First-principles data

We ran r2SCAN on the point defect Ga_In in AuInSn [F-43m, cubic] (1/8 substitution) and found that its lattice parameter a is 6.606 Å, its average distance from the dopant site to its 4 nearest neighbors is 2.784 Å and its lattice volume change on a per-atom basis is -1.177 %.

When a (10-10) surface slab of FeB2 (roughly 10 Å in thickness, outermost Fe sites occupied by Co) is calculated with PBEsol, the avg. NN distance rNN is 1.834 Å, the vertical height h between the lowest and highest atoms is 7.766 Å and the nearest-neighbour distance from a substitution site to the rest of the slab is 1.990 Å.

We ran r2SCAN on RhPd3As8 [R-3, rhombohedral] and found that its lattice parameter a is 8.474 Å, its cell parameter along the c axis is 10.45 Å, its D_calc is 7.829 g cm⁻³, its avg. NN distance rNN is 2.443 Å and its minimum nearest-neighbour distance is 2.417 Å.

When Sn4SbP2 [R-3m, rhombohedral] is calculated with SevenNet-0 (machine-learned potential), the average volume per atom is 25.5 Å3/atom.